Simulation summary

Within HSE06, CaMgGeO$_4$ olivine is found to have a computed smallest direct gap of 5.53 eV.
Within r2SCAN, TaNi$_2$Ru (space group Cmcm) is found to have an E$_f$ of -0.32 eV/atom.
Within r2SCAN, the Y$_4$Co$_3$Ga$_{16}$(103) surface (space group P4/mmm) (ISPIN = 1) is found to have a surface energy of 1.32 J/m2.
Within r2SCAN+rVV10, the ordered In$_{0.5}$Al$_{0.5}$Bi(112) surface (space group P$\bar{4}$m2) is found to have an ionisation energy of 4.42 eV.
Sr2PtGe (space group P21/m) was studied in r2SCAN+rVV10, where its volume per atom equals 28.0 Å3/atom.
Within r2SCAN, alpha-NaVO$_3$ (space group C2/c) is found to have a magnetic moment per atom of 0.00 μ_B/atom.
Within r2SCAN+rVV10, K$_3$TaTe$_2$Se$_2$ (space group Fmm2) is found to have a flatness of the equilibrium crystal habit of 1.041.
Within the study of doping limits (r2SCAN, against HSE06's band edges), Pr$_3$Si$_2$S$_8$Br (space group C2/c) is found to have an n-type doping limit below the conduction band minimum of 0.71 eV and a p-type doping limit relative to the valence band maximum of 0.67 eV.